- ordered InP0.75As0.25, (11-20)-cut slab, thickness ≈ 10 Å, indexed as {110} in the underlying cubic cell, Sb substituted for the outermost As: PBEsol+D3(BJ) ionization potential (IP) 5.0 eV
- monoclinic ordered Sn0.5Ge0.25Si0.25 (010) surface (space group Pm, No. 6), d_slab = 14.8 Å, hydrogen termination: GGA-PBEsol electron affinity (EA) 3.8 eV
- orthorhombic Ta5Co (010) surface (space group Cmmm, No. 65), film thickness 13.3 Å: r²SCAN γ_surf 2.7 J m-2
- Sr2CaPbSe4 (space group P2/m), Al substituting for Pb, 1 in 4: GGA-PBEsol (remark: doubtful) net spin magnetization integrated over the cell 0.333 μB, maximum site-projected spin moment 0.121 μB